rock salt-type Al$_{0.67}$Sc$_{0.33}$N:Mg,Hf (4.17% Mg, 4.17% Hf, relative to all cations), zero external stress, random alloy modelled by one Al$_{28}$Sc$_{16}$Hf$_2$Mg$_2$N$_{48}$ SQS by r²SCAN+rVV10 => effective coordination number of Al 5.8, mean bond length of Al 2.080 Å, effective coordination number of Sc 5.9, mean bond length of Sc 2.170 Å, effective coordination number of Mg 5.8, mean bond length of Mg 2.177 Å
zb-AlN:Mg,W with Mg on 6.25% and W on 2.08% of cation sites, zero external stress, random alloy modelled by one Al$_{44}$Mg$_3$WN$_{48}$ SQS by r²SCAN+rVV10 => effective coordination number of Al 4.0, mean bond length of Al 1.891 Å, effective coordination number of Mg 3.9, mean bond length of Mg 2.034 Å, effective coordination number of W 4.0, mean bond length of W 1.865 Å